| compound | symmetry | case | method | result | experiment |
|---|---|---|---|---|---|
| SrMg2Bi2 | No. 164 | - | r2SCAN+rVV10 | ΔHf -0.8 eV per atom | - |
| CaPt2 | P63/mmc | - | r²SCAN | magnetic moment per atom 0.0 μ_B/atom | - |
| Sc2AsCl2 | No. 164 | - | r2SCAN+rVV10 | atomic volume 22 A^3/atom | - |
| antiperovskite Sr3PbO | Pm-3m | - | r²SCAN | crystal density 5.85 g/cc; energy above the lowest-energy combination of other phases -46 meV per atom; E_coh 3.87 eV per atom | - |
| KGaO2 | Pna21 | temperature: 300, mass of: K, mass: 85.5 | Boltzmann equation in PET-MAD, on a structure that the potential relaxed and DFT didn't, with K's mass set to 85.5 | off-diagonal share of the phonon thermal conductivity at 300 K (BTE, machine-learned force field, mass of one atomic species changed) 38 %; proportion of heat-carrying phonon scattering due to 4-phonon interactions at 300 K (Peierls-Boltzmann equation, machine-learning force field, one element assigned a different mass) 15 %; phonon MFP at 50% κL accumulation at 300 K from the MLIP-based BTE with the atomic mass of one element modified 2.0 nm | - |
| Ra3BaPt2 | No. 156 | - | PBEsol with the coupling to phonons | linear specific heat coefficient 6.37 mJ/(mol K²) | - |
| kyawthuite (bismuth antimonate) | No. 15 | - | a calculation of effective masses (r2SCAN on HSE06's structure, without spin-orbit coupling) | ⟨mh*⟩ (r²SCAN) 2.18 m0; DOS effective mass of electrons mde 1.45 m0; smallest principal value of the conduction-band effective mass tensor 0.45 m0; electron effective mass in the heaviest direction 3.40 m0; splitting between the lowest and next conduction bands at the conduction band minimum 0.74 eV; density of states effective mass of holes mdh 3.86 m0 | - |
| Li4(OH)2Se | No. 12 | - | r2SCAN+D4 | ΔHf -1.5 eV per atom | - |
| Ca3Tl5Sb | No. 193 | - | r²SCAN | width of the photon-energy interval showing hyperbolic behaviour 0.00 eV; C*ab 1; lightness in CIE L*a*b* colour space 88; red–green coordinate a* -1; yellowness (b*) 0.00; minimum plasma frequency over polarization directions 2.29 eV | - |
| PtTeSe | P3m1 | - | r2SCAN+D4 | crystal density 9.75 g/cc; energy above the lowest-energy combination of other phases 16 meV per atom; D(EF) 0.29 per eV per atom | - |
| Li2CuSb | F-43m | temperature: 300 | Boltzmann equation in PET-OMAD (on a structure that the potential relaxed and DFT didn't) | phonon mean free path at which the normalized cumulative κL reaches 0.5 (BTE with an MLFF, T = 300 K) 8.2 nm | - |
| K2Pb2O3 | No. 199 | - | r2SCAN+rVV10 | crystal density 6.17 g/cc; energy above the lowest-energy combination of other phases -56 meV per atom; E_coh 3.82 eV per atom | density 5.98 g/cm³ (cubic) |
| InTeI | No. 156 | - | r2SCAN+rVV10 | me* 0.18 m0 | - |
| Pd2PtTl3 | No. 66 | - | r²SCAN | ΔHf -0.2 eV per atom | - |
| rhenium triboride | No. 187 | - | r²SCAN | ΔHf -0.3 eV per atom | - |
| NbGeSb | P4/nmm | - | r2SCAN+rVV10 | atomic volume 19 A^3/atom | - |
| PbPtO3 | No. 227 | - | r²SCAN | crystal density 10.86 g/cc; E_coh 4.23 eV per atom; D(EF) 0.50 per eV per atom | - |
| Bi2ClF5 | Cm | - | vdW-DF-cx | ΔHf -2.2 eV per atom | - |
| Nb2Pd2Zn | No. 139 | - | PBE, from the Fermi surface | average plasma frequency ωp 4.98 eV | - |
| MgCuZn | P63/mmc | - | r2SCAN+rVV10 | crystal density 5.71 g/cc; E_coh 2.63 eV per atom; D(EF) 0.264 per eV per atom | - |
| CaTaN2 | No. 194 | - | r2SCAN, from the Fermi surface | average plasma frequency ωp 5.15 eV | - |
| NaBe4TaO7 | No. 216 | - | r2SCAN, of the electrons alone, at long wavelengths | optical refractive index 1.868; refractive index anisotropy (Δn) 0.000 | - |
| Li2Sc3O5 | No. 12 | wavelength: 633, thickness: 200 | PBEsol, for the best-conducting or the mean polarisation | lowest plasmon energy (best-conducting or mean polarization) 2.05 eV; photon energy at which the interband ε2 reaches 1 for the best-conducting or the mean polarization 4.83 eV | - |
| Sr2CoO3 | No. 12 | - | HSE06 | calculated bandgap 2.9 eV | - |
| Hf(CN2)2 | Pn-3m | - | r²SCAN | high-frequency dielectric constant ε∞ 2.83 | - |
| In2TeSe2 | R-3m | - | HSE06 | calculated bandgap 0.0 eV | - |
| wurtzite indium(III) arsenide | - | - | r2SCAN+rVV10, averaged at 300 K | mean hole effective mass mh* 0.64 m0 | InAs (zincblende, F-43m): hole mass 0.41 m_e (300 K) |
| MoCrP2 | P-6m2 | - | r²SCAN | highest zone-centre vibrational wavenumber excluding the longitudinal-optical (LO) shift 379 cm⁻¹; lowest optic-mode frequency ω_opt,min 212 cm⁻¹; root-mean-square vibrational frequency 271 cm⁻¹ | - |
| layered LiTiO2 | No. 166 | - | r²SCAN | crystal density 3.95 g/cc; energy above the lowest-energy combination of other phases 35 meV per atom; E_coh 5.82 eV per atom; D(EF) 0.27 per eV per atom | LiTiO2 (Fm-3m): density 3.8 g/cm³ (powder, cubic, disordered Li and Ti) |
| NiCu2Au | No. 123 | - | r²SCAN | crystal density 12.50 g/cc; energy above the lowest-energy combination of other phases 61 meV per atom; E_coh 3.94 eV per atom; D(EF) 0.45 per eV per atom | - |
| LiCuS | No. 129 | - | r²SCAN | atomic volume 14 A^3/atom | - |
| Rb2HgTe2 | No. 12 | - | r2SCAN+rVV10 | crystal density 4.63 g/cc; energy above the lowest-energy combination of other phases 54 meV per atom; E_coh 2.33 eV per atom | - |